With DFT-LDA, we obtain for Sb_Mo (next to 6 Se) in trigonal W2Mo2S3Se5 [P3m1, #156] (1/6 substitution) a theoretical occupied-unoccupied gap of 0.000 eV.

Calculations on a (11-20) film of BeSiP2 (about 11 Å thick (on the ordered crystal's own axes), with As for the outermost P) with HSE03 yield a theoretical E_gap of 0.65 eV.

With r2SCAN meta-GGA, we obtain for monoclinic ZrTi4N5 [C2/m, #12] a unit cell dimension a of 10.12 Å, a b of 3.047 Å and a cell parameter along the c axis of 7.480 Å.

Calculations on 6H-zinc sulfide(10-10) [P6_3mc, #186] (thickness t = 4.4 Å) with PBE+D4 yield an E_vac − E_CBM of 4.10 eV. In the lab, ZnS (cubic, F-43m) shows an electron affinity of 3.9 eV (298 K).

Calculations on a sheet of beta-zirconium nitride chloride (layer count 1) with optB88-vdW yield a cleaving energy of 0.32 J m-2.

Calculations on a sheet of ZrSnS2Se2 [Pm] (1 layer) with r²SCAN+rVV10 yield an electron work function of 6.15 eV.

Calculations on vanadium on the W site (next to 1 Ge and 9 Si) in orthorhombic W3GeSi5 [Fmm2, #42] (1/9 substitution) with r²SCAN+SOC (remark: doubtful: it includes the strain energy of another functional's geometry) yield a substitution energy of -0.47 eV.

With WC, we obtain for Cl substituting for B in Co2B [I4/mcm] (1 in 8) an electronic DOS in a window of about ±0.4 eV centered on the Fermi energy of 1.052 states/eV per atom, a spin polarization around the Fermi energy of -46.83 %, a net spin magnetization integrated over the cell of 13.55 μB and a largest local magnetic moment (spin contribution) of 0.910 μB.

With r2SCAN meta-GGA, we obtain for Bi_Hf in trigonal HfZrN2 [P-3m1, #164] (1/8 substitution) an electronic DOS in a window of about ±0.4 eV centered on the Fermi energy of 0.247 states/eV per atom.

With r2SCAN meta-GGA, we obtain for the (11-20) surface of HfSiC2 [R3m] (9.9 Å film) a mean nearest-neighbour distance of 1.927 Å, a slab thickness d between the centres of the outermost atoms of 8.584 Å and a min. internuclear distance of 1.807 Å.

With HSEsol, we obtain for orthorhombic ScGaAlN3(010) [Imm2, #44] (thickness t = 4.4 Å) a valence band maximum below the vacuum level of 5.07 eV.

With optB88-vdW, we obtain for a neutral Hf-on-Zr antisite in HfZr [P-6m2] (36-atom cell) an electronic DOS in a window of about ±0.4 eV centered on the Fermi energy of 0.995 states/eV per atom.

Calculations on Ta_Si^{×} in hexagonal TaSiC2 [P6_3mc, #186] (32-atom supercell) with DFT (PBE) yield an electronic DOS in a window of about ±0.4 eV centered on the Fermi energy of 0.336 states/eV per atom.

With RPBE, we obtain for a (001) film of HfC (about 9 Å thick, with Nb for the outermost Hf) an electron work function of 3.52 eV.

Calculations on orthorhombic CoPtSi2 [Pmc2_1, #26] with DFT (PBEsol) yield an average volume per atom of 13.1 Å^3/atom.

With DFT-LDA, we obtain for S_Se (3-fold site) in Chevrel-phase Mo6TlSe8 (1/16 substitution) (remark: doubtful: it includes the strain energy of another functional's geometry) a substitution energy of -0.74 eV.

Calculations on V_Sc^{×} (site 1 of 2) in rhombohedral GaSc3O6 [R-3, #148] (40-atom supercell) with r²SCAN+D3(BJ)-ATM yield a net spin magnetization integrated over the cell of 3 μB and a largest local magnetic moment (spin contribution) of 0.314 μB.

Calculations on β-Si3N4 [P63/m] with GFN1-xTB (tight binding) yield a theoretical maximum bandgap in the neighbourhood of the Fermi energy of 4.862 eV and a theoretical occupied-unoccupied gap of 4.862 eV. When Si3N4 (amorphous) is measured, the band gap is 5.0 eV (298 K).

Calculations on chalcopyrite copper gallium diselenide(110) (thickness t = 7.9 Å) with PBE+D3(BJ) yield a valence band maximum below the vacuum level of 5.11 eV.

With DFT (PBE), we obtain for monoclinic GaSc2AlN4 [Pm, #6] an average volume per atom of 12.7 Å^3/atom.

With DFT (PBE), we obtain for alpha-Sr2VO4(001) (thickness t = 18.8 Å) an electronic DOS in a window of about ±0.2 eV centered on the Fermi energy of 0.343 states/eV per atom, a spin polarization around the Fermi energy of 83.86 % and a largest local magnetic moment (spin contribution) of 0.613 μB.

Calculations on tetragonal LaLuN2(110) [P4/mmm, #123] (thickness t = 12.4 Å) with DFT (PBE) (remark: doubtful: the k-points may have missed a band edge, or a crossing of bands) yield an E_vac − E_CBM of 2.46 eV.

Calculations on the (11-20) surface of ZnSiN2 [P3m1] (6.2 Å film) with DFT (PBE) yield an E_vac − E_CBM of 4.13 eV.

Calculations on tetragonal Ba2Sb [I4/mmm, #139] with PET-OMAD-S (machine-learned potential) yield an average volume per atom of 41.2 Å^3/atom.

With DFT (PBEsol), we obtain for rock salt yttrium bismuthide(110) [Fm-3m, #225] (thickness t = 13.2 Å) an electron work function of 3.88 eV.

Calculations on cubic Li2MgCd(110) [Fm-3m, #225] (thickness t = 11.8 Å) with DFT (PBE) (remark: doubtful) yield an electronic DOS in a window of about ±0.2 eV centered on the Fermi energy of 0.442 states/eV per atom.

With r2SCAN meta-GGA, we obtain for silicon (Si) a theoretical E_gap of 0.78 eV. In experiments on it, the band gap is 1.12 eV (cubic, 298 K).

Calculations on tetragonal HfZrSn2O8 [I-4, #82] with DFT (PBE) yield a theoretical E_gap of 2.96 eV.

Calculations on orthorhombic Ti2Co4AgAl(100) [Cmmm, #65] (thickness t = 6.0 Å) with DFT (PBEsol) yield a surface energy σ of 2.45 J m-2.

With PET-OMAD-S (machine-learned potential), we obtain for rock salt scandium nitride(001) [Fm-3m, #225] (thickness t = 6.8 Å) a surface energy σ of 1.37 J m-2.

With r2SCAN meta-GGA, we obtain for a (100) film of manganese aluminum germanide (MnAlGe) (about 10 Å thick, with chromium in place of the outermost manganese) a magnetic moment of 0.92 μB per atom.

With DFT-LDA, we obtain for Sn3Ge [P-4m2] an average volume per atom of 30.1 Å^3/atom.